DFT results

GdO3Sc [P3m1, No. 156] by PBE => density ρ 6.394 g/cm3, mean nearest-neighbor separation 2.179 Å, cell length a 3.585 Å, cell length c 5.836 Å, ⟨d⟩ from the Gd site to its 7 NNs 2.385 Å [experimental value: GdO3Sc (perovskite, Pnma): density 6.638 g/cm³ (from unit-cell volume)]
Sn3Zn2CdS3Se3 [P31m] by r2SCAN => electron band mass 0.43 m0